Within PBEsol, MgTi2Mo [P4/mmm] is found to have an electron-phonon resistivity at 300 K of 53.2 μΩ-cm.